Simulation summary

Calculations on cubic Li₂Pb [Fd3̄m, No. 227] with PET-OMat-S (machine-learned potential) yield a K_0 of 26 GPa.